Calculated properties

At the OFR2 level, cubic Cd1 Se2 (space group #225) shows a calculated VBM–CBM gap of 0.00 eV.